According to r2SCAN, a trivalent germanium center (three Ge-Ge back bonds) plus added fluorine near the (001) Ge/GeO2 boundary (distance from interface 2 into the Ge: 1.5 Å) (remark: one site in one model; the site was built around H, so may be tight; a lower structure may be missing; not checked against measurements) has a fluorine binding energy (positive when bound, relative to the free atom) for a charge-conserving reaction at q = 0 of 4.72 eV, a binding energy referenced to a single F atom in vacuum (p-type limit with EF at the Ge VBM, positive for exothermic binding) of 4.55 eV, an Eb vs. free F atom (EF at Ge midgap, positive if bound) of 4.42 eV and an Eb vs. free F atom (EF = EC of Ge, positive if bound) of 4.29 eV.
According to HISS, V_O + F near the interface of m-HfO2(001) on amorphous SiO2 (at a depth of 2.0 Å in amorphous SiO2 from interface 1) (remark: one site in one model; not checked against measurements) has a fluorine binding energy (positive when bound, relative to the free atom) for a charge-conserving reaction at q = +1 of 7.08 eV, a binding energy (positive if bound) relative to a free F atom (Fermi level at the VBM of monoclinic HfO2) of 2.14 eV and a binding energy (positive if bound) relative to a free F atom (Fermi level at mid-gap of monoclinic HfO2) of 5.40 eV.
According to HISS, a V_N–F complex near the Si3N4/polar GaN interface (interface 1 between GaN (Ga face, (0001)) and amorphous Si3N4, 1.5 Å into the Si3N4) (remark: one site in one model; the defect moves or rebonds away from this site; not checked against measurements) has a fluorine binding energy (positive when bound, relative to the free atom) for a charge-conserving reaction at q = +1 of 4.30 eV, a fluorine binding energy (positive when bound, relative to the free atom) for a charge-conserving reaction at q = 0 of 6.01 eV, a binding energy (BE) relative to gas-phase atomic F (EF − E_VBM = 0 in GaN, positive means bound) of 6.87 eV, a F binding energy Eb (free-atom reference, positive if bound, EF at GaN midgap) of 4.96 eV and an Eb vs. free F atom (EF = Ec of GaN, > 0 if bound) of 4.32 eV.
According to HISS, an O vacancy with added F near the interface of Al2SiO5 on GaN(0001) (1.1 Å into the amorphous Al2SiO5 from interface 2, the N face, (000-1), of GaN against Al2SiO5) (remark: one site in one model; a lower structure may be missing; not checked against measurements) has a binding energy (BE) relative to gas-phase atomic F (EF − E_VBM = 0 in GaN, positive means bound) of 3.43 eV and a F binding energy Eb (free-atom reference, positive if bound, EF at GaN midgap) of 5.46 eV.
According to HISS, C_O + F near the interface of amorphous SiO2 on amorphous InGaZnO4 (at a depth of 5.4 Å in amorphous InGaZnO4 from interface 1) (remark: one site in one model; includes a wider rearrangement of the stack; an unsure charge correction; its depth differs with its charge; not checked against measurements) has a fluorine binding energy (positive when bound, relative to the free atom) for a charge-conserving reaction at q = +4 of 3.09 eV.
At the r2SCAN level, a near-interface V_O plus F for SiO2 on Si(001) (interface model 3) (at a depth of 0.4 Å in amorphous SiO2 from interface 1) (remark: one site in one model; the passivant doesn't stay bonded at the defect; its rebonding leaves an atom further out short of a bond; its depth differs with its charge; not checked against measurements) shows a fluorine binding energy (positive when bound, relative to the free atom) for a charge-conserving reaction at q = 0 of 4.75 eV, an Eb vs. free F atom (EF at Si midgap, positive if bound) of 4.75 eV and an Eb vs. free F atom (EF = EC of Si, positive if bound) of 4.75 eV.
At the HSE06 level, oxygen-vacancy–fluorine complex near the interface of an amorphous ZrO2 film on amorphous SiO2 (at a depth of 1.2 Å in amorphous ZrO2 from interface 1) (remark: one site in one model; the defect moves or rebonds away from this site; a lower structure may be missing; includes a wider rearrangement of the stack; its depth differs with its charge; not checked against measurements) shows a binding energy with respect to atomic F (positive = exothermic binding) at EF = EV of amorphous ZrO2 of 2.00 eV and a binding energy of F relative to a free F atom (positive if bound), Fermi level at midgap of amorphous ZrO2 of 4.53 eV.
At the HSE06 level, a •N≡Ga3 dangling bond with an added F, near the interface of Al2O3 on GaN(0001) (depth 1.3 Å in the GaN, N-polar (000-1) face against Al2O3, interface 2) (remark: one site in one model; the site was built around H, so may be tight; a lower structure may be missing; not checked against measurements) shows a fluorine binding energy (positive when bound, relative to the free atom) for a charge-conserving reaction at q = 0 of 2.33 eV and a binding energy (BE) relative to gas-phase atomic F (EF − E_VBM = 0 in GaN, positive means bound) of 2.33 eV.
At the HSE06 level, near-interfacial V_O (F added) in HfSiO4/Si(001) (0.4 Å into amorphous HfSiO4 from interface 1, the upper Si(001) face against HfSiO4) (remark: one site in one model; not checked against measurements) shows a fluorine binding energy (positive when bound, relative to the free atom) for a charge-conserving reaction at q = +1 of 5.90 eV, a binding energy referenced to a single F atom in vacuum (p-type limit with EF at the Si VBM, positive for exothermic binding) of 5.86 eV, an Eb vs. free F atom (EF at Si midgap, positive if bound) of 5.30 eV and an Eb vs. free F atom (EF = EC of Si, positive if bound) of 4.74 eV.
According to HSE06, N_O + F near the interface of amorphous Al2O3 on amorphous InGaZnO4 (at a depth of 0.2 Å in amorphous InGaZnO4 from interface 1) (remark: one site in one model; includes a wider rearrangement of the stack; an unsure charge correction; its depth differs with its charge; not checked against measurements) has a fluorine binding energy (positive when bound, relative to the free atom) for a charge-conserving reaction at q = +6 of 5.23 eV and a binding energy with respect to atomic F (positive = exothermic binding) at EF = EV of amorphous InGaZnO4 of 3.72 eV.
At the r2SCAN level, a regular Si-Si bond with an added F atom near the SiO2/relaxed Si0.5Ge0.5(001) interface (within Si0.5Ge0.5, 0.7 Å from interface no. 2) (remark: one site in one model; not checked against measurements) shows a fluorine binding energy (positive when bound, relative to the free atom) for a charge-conserving reaction at q = 0 of 3.81 eV and a binding energy (BE) relative to gas-phase atomic F (EF − E_VBM = 0 in Si0.5Ge0.5, positive means bound) of 3.99 eV.
According to HSE06, an As vacancy–F complex in the interface region of Al2O3 on the As-terminated (001) surface of GaAs (at a depth of 0.7 Å in GaAs, measured from interface 1 between its upper As-terminated (001) face and Al2O3) (remark: one site in one model; includes a wider rearrangement of the stack; the defect moves or rebonds away from this site; its depth differs with its charge; not checked against measurements) has a F binding energy Eb (free-atom reference, positive if bound, EF at GaAs midgap) of 6.29 eV and an Eb vs. free F atom (EF = Ec of GaAs, > 0 if bound) of 5.66 eV.
At the HISS level, (V_O + F) near the interface of amorphous SiO2 with overlying orthorhombic Hf0.5Zr0.5O2(100) (at a depth of 1.9 Å in amorphous SiO2 from interface 1) (remark: one site in one model; not checked against measurements) shows a fluorine binding energy (positive when bound, relative to the free atom) for a charge-conserving reaction at q = +1 of 6.40 eV, a fluorine binding energy (positive when bound, relative to the free atom) for a charge-conserving reaction at q = 0 of 3.08 eV, a binding energy (positive if bound) relative to a free F atom (Fermi level at mid-gap of orthorhombic Hf0.5Zr0.5O2) of 5.02 eV and a binding energy (positive if bound) relative to a free F atom (Fermi level at the CBM of orthorhombic Hf0.5Zr0.5O2) of 6.65 eV.
According to HSE06, oxygen-vacancy–fluorine complex near the interface of an amorphous ZrO2 film on amorphous Al2O3 (at a depth of 5.2 Å in amorphous Al2O3 from interface 1) (remark: one site in one model; a nearby site is lower; a lower state of another sort isn't counted; a lower structure may be missing; not checked against measurements) has a fluorine binding energy (positive when bound, relative to the free atom) for a charge-conserving reaction at q = +2 of 5.15 eV, a binding energy with respect to atomic F (positive = exothermic binding) at EF = EV of amorphous ZrO2 of 6.05 eV and a binding energy of F relative to a free F atom (positive if bound), Fermi level at midgap of amorphous ZrO2 of 6.95 eV.
According to r2SCAN, an O dangling bond (backed by one Si) with added F near the interface of SiO2 on the polar faces of 4H-SiC (d = 3.3 Å into a-SiO2 from interface 1, 4H-SiC(0001) Si face / a-SiO2) (remark: one site in one model; the site was built around H, so may be tight; a lower structure may be missing; the passivant doesn't stay bonded at the defect; the defect moves or rebonds away from this site; its depth differs with its charge; not checked against measurements) has a fluorine binding energy (positive when bound, relative to the free atom) for a charge-conserving reaction at q = -1 of 4.81 eV, a binding energy with respect to free atomic fluorine (positive when bound) for EF at the valence band edge of 4H-SiC of 4.22 eV, a BE w.r.t. free F atom (positive = bound, midgap EF in 4H-SiC) of 4.81 eV and a F binding energy relative to the gas-phase atom (positive when bound, electron chemical potential at the 4H-SiC CBM) of 4.87 eV.